[r²SCAN molecular dynamics] bare W(100), one impact of a neutral 15 eV He atom, incident along the normal, on a line that passes 1.18 Å from W at the top and 1.37 Å from W 1.5 Å below the top, slab at 0 K, depths below the host's highest atom, negative above it (remark: one trajectory, not a mean): nearest-neighbor distance of the projectile at t = 614.8 fs = 1.92 Å